| compound | space group | system | theory | remark | result |
|---|---|---|---|---|---|
| α-Al2O3 | - | V_{O} center, total spin moment of 1 μB in the +1 charge state and 0 μB in the 0 charge state | DD-r2SCAN | - | configuration-coordinate difference ΔQ between the q = +1 and q = 0 equilibrium geometries 1.89 amu^½ Å; largest atom displacement on changing charge state, +1/0 0.21 Å |
| Ga_Hf point defect close to the interface of amorphous HfO2 on amorphous InGaZn4O7 | - | distance to interface 1 = 0.7 Å, in a-HfO2, O coordination number 5 | HSE06 | one site in one model; this method missed its lab check; includes rebonding | configuration-coordinate difference ΔQ between the +1 and -1 charge states 13.0 amu^½ Å |
| quartz (SiO2) | P3221 | N_{O} center, total spin moment of 1 μB in the 0 charge state and 0 μB in the -1 charge state | HSE06 | - | configuration-coordinate difference ΔQ between the q = 0 and q = -1 equilibrium geometries 1.68 amu^½ Å; largest atom displacement on changing charge state, 0/-1 0.14 Å |
| monoclinic HfO2 | - | Mo_{i} center, spin magnetic moments of 1 and 2 μB in charge states +3 and +2, respectively, metastable in charge state +3 | DD-r2SCAN | - | configuration-coordinate difference ΔQ between the q = +3 and q = +2 equilibrium geometries 1.97 amu^½ Å; largest atom displacement on changing charge state, +3/+2 0.10 Å |
| wurtzite GaN | P63mc | W_{i} center, spin magnetic moments of 0 and 1 μB in charge states +6 and +5, respectively, metastable in charge state +5 | HSE06 | the same atoms are lower as another defect; an unsure charge correction | configuration-coordinate difference ΔQ between the q = +6 and q = +5 equilibrium geometries 2.58 amu^½ Å; largest atom displacement on changing charge state, +6/+5 0.14 Å |
| V_O near the SiO2/Si(001) interface, model 2 | - | distance to interface 1 = 0.2 Å, in a-SiO2, Si coordination number 2 | HSE06 | one site in one model; one charge is only metastable; not converged with the cell's size; this method missed its lab check; includes rebonding | configuration-coordinate difference ΔQ between the +2 and 0 charge states 15.0 amu^½ Å |
| diamond cubic Si | Fd-3m | Sb on Si's site next to interstitial Cl, net spin 1 μB at charge +1 and 0 μB at charge 0, in a metastable form at charge +1 | HSE06 | it has rearranged away from the named sites; one charge is never the lowest (negative U); the pair isn't bound at some charges | configuration-coordinate difference ΔQ between the q = +1 and q = 0 equilibrium geometries 3.18 amu^½ Å; largest atom displacement on changing charge state, +1/0 0.32 Å |
| 4H-SiC | - | Mo_{Si} center, Si_k site, net magnetic moment 2 μB when the charge is 0 and 3 μB when it is -1 | HSE06 | the spin is unsure | configuration-coordinate difference ΔQ between the q = 0 and q = -1 equilibrium geometries 0.62 amu^½ Å; largest atom displacement on changing charge state, 0/-1 0.04 Å |
| beta-Si3N4 | - | Nb_{Si} center, total spin moment of 2 μB in the -1 charge state and 1 μB in the -2 charge state | HISS | - | configuration-coordinate difference ΔQ between the q = -1 and q = -2 equilibrium geometries 2.13 amu^½ Å; largest atom displacement on changing charge state, -1/-2 0.16 Å |
| interstitial H near the interface of nitrided SiO2 on 4H-SiC(11-20) | - | 3.8 Å inside a-SiO2 from interface 2, coordinated by 1 N (q = +1) or 1 Si (q = -1) | HSE06 | one site in one model; its depth differs with its charge; this method missed its lab check; includes rebonding | configuration-coordinate difference ΔQ between the +1 and -1 charge states 6.5 amu^½ Å |
| cubic diamond (C) | - | F_{C} center, total spin moment of 0 μB in the +1 charge state and 1 μB in the 0 charge state | r²SCAN | - | configuration-coordinate difference ΔQ between the q = +1 and q = 0 equilibrium geometries 0.49 amu^½ Å; largest atom displacement on changing charge state, +1/0 0.10 Å |
| zinc-blende GaAs | F-43m | (Si_{Ga}–V_{As}) defect complex, total spin moment of 0 μB in the 0 charge state and 1 μB in the -1 charge state | DD-r2SCAN | the same atoms are lower as another defect | configuration-coordinate difference ΔQ between the q = 0 and q = -1 equilibrium geometries 5.41 amu^½ Å; largest atom displacement on changing charge state, 0/-1 0.60 Å |
| O-vacancy defect near the interface between Si4O5N2 and Si(001) | - | distance to interface 2 = 2.7 Å, in a-Si4O5N2, Si coordination number 2 | HSE06 | one site in one model; one charge is only metastable; a lower state of another sort isn't counted; this method missed its lab check; includes rebonding | configuration-coordinate difference ΔQ between the +2 and 0 charge states 12.7 amu^½ Å |
| wurtzite AlN | P63mc | interstitial H, net spin 0 μB at charge +1 and 1 μB at charge 0, in a metastable form at charge 0 | HISS | one charge is never the lowest (negative U) | configuration-coordinate difference ΔQ between the q = +1 and q = 0 equilibrium geometries 2.64 amu^½ Å; largest atom displacement on changing charge state, +1/0 0.37 Å |
| wurtzite ZnO | - | N_{O} center, total spin moment of 2 μB in the +1 charge state and 1 μB in the 0 charge state | HSE06 | one charge is never the lowest (negative U) | configuration-coordinate difference ΔQ between the q = +1 and q = 0 equilibrium geometries 3.28 amu^½ Å; largest atom displacement on changing charge state, +1/0 0.22 Å |
| interstitial O atom in the vicinity of the a-HfO2/a-InGaZnO4 interface | - | 0.5 Å into the amorphous HfO2 from interface 1, bonded to 1 Hf + 1 O + 1 Zn at charge 0, bonded to 1 Hf + 1 In + 1 Zn at charge -2 | HSE06 | one site in one model; one charge is only metastable; its depth differs with its charge; this method missed its lab check; includes rebonding | configuration-coordinate difference ΔQ between the 0 and -1 charge states 14.9 amu^½ Å |
| MgO | Fm-3m | P on O's site, net spin 1 μB at charge +4 and 0 μB at charge +3 | HISS | it has rearranged away from the named sites; one charge is never the lowest (negative U); an unsure charge correction | configuration-coordinate difference ΔQ between the q = +4 and q = +3 equilibrium geometries 1.45 amu^½ Å; largest atom displacement on changing charge state, +4/+3 0.15 Å |
| interstitial H atom in the vicinity of the a-Al2O3/a-InGa3Zn2O8 interface | - | host a-InGa3Zn2O8, depth from interface 1: 4.0 Å, bonded neighbors: 1 O at q = +1, 1 Ga and 1 Zn at q = -1 | HSE06 | one site in one model; one charge is only metastable; includes a wider rearrangement of the stack; this method missed its lab check; includes rebonding | configuration-coordinate difference ΔQ between the +1 and 0 charge states 16.3 amu^½ Å |
| zinc-blende SiGe | - | B_{i} center, alloy with ordered site occupancy, spin-only moment 1 μ_B at charge state 0, 0 μ_B at charge state -1, higher-energy metastable configuration at charge state -1 | HISS | one charge is never the lowest (negative U) | configuration-coordinate difference ΔQ between the q = 0 and q = -1 equilibrium geometries 3.98 amu^½ Å; largest atom displacement on changing charge state, 0/-1 0.44 Å |
| diamond-cubic Ge | - | Ag_{Ge} center, total spin moment of 2 μB in the -1 charge state and 1 μB in the -2 charge state | r²SCAN | the spin is unsure | configuration-coordinate difference ΔQ between the q = -1 and q = -2 equilibrium geometries 1.96 amu^½ Å; largest atom displacement on changing charge state, -1/-2 0.07 Å |
| rutile GeO2 | - | Ti_{Ge} center, total spin moment of 0 μB in the 0 charge state and 1 μB in the -1 charge state | HSE06 | - | configuration-coordinate difference ΔQ between the q = 0 and q = -1 equilibrium geometries 0.94 amu^½ Å; largest atom displacement on changing charge state, 0/-1 0.07 Å |
| baddeleyite (ZrO2) | - | Os_{Zr} center, spin magnetic moments of 0 and 1 μB in charge states -2 and -3, respectively, metastable in charge state -2 | HSE06 | a lower electronic state was found; one charge is never the lowest (negative U) | configuration-coordinate difference ΔQ between the q = -2 and q = -3 equilibrium geometries 2.37 amu^½ Å; largest atom displacement on changing charge state, -2/-3 0.13 Å |